First-principles data

r²SCAN+D3(BJ) predicts that Zr₃S₃Se₂Te in Cm, no. 8 (-4.5% biaxial strain in the (001) plane, other dimensions held) has an average distance from each atom to its closest neighbor of 2.583 Å, a shortest Se–neighbor distance in the first coordination shell of 2.629 Å and a largest Se–ligand distance in the first coordination shell of 2.681 Å.